{"compound": "Zr3Mg2O8", "space_group": "P6_3mc, No. 186", "method": "SevenNet-l3i5 (machine-learned potential)", "formation enthalpy [eV per atom]": -3.0}
{"compound": "ordered WS0.75Se1.25", "space_group": "P3m1, No. 156", "system": "ordered P3m1 structure with 10% unlike-atom pairs", "method": "PET-OMAD-S+D3(BJ) (machine-learned potential)", "formation enthalpy [eV per atom]": -0.7}